Simulation summary

LaSb3Te7Se2 [R3m, No. 160] | hybrid DFT (HSE06) | theoretical band gap: 0.5 eV
Ag2NiTeO6 [Imma, No. 74] | r2SCAN+U | largest site-resolved magnetic moment: 1.06 μ_B | magnetisation μ0M: 0.00 T | abs(P(EF)): 100 % | E(lowest non-FM order) − E(FM): 26 meV per magnetic atom